ordered SbCl1.5I1.5 (space group P31m), nanosheet, 1 monolayer by PBE+D3(BJ) -> formation enthalpy -0.7 eV/atom
Ga5N2PAs2 (space group Cm) by LAK (remark: doubtful: it includes the strain energy of another functional's geometry) -> formation enthalpy -0.4 eV/atom